Computed values

compound	space group	case	method	remark	calculated smallest direct gap [eV]
ordered In0.5Al0.5As0.5Sb0.5	Pmm2, #25	-	WC	doubtful: the gap is so narrow that the bands may be crossed or inverted	0.107
ordered Cd0.6Hg0.4S0.8Te0.2	Imm2, #44	under biaxial strain of +1.5% in the (100) plane	DFT (r2SCAN)	doubtful: the gap is so narrow that the bands may be crossed or inverted	0.107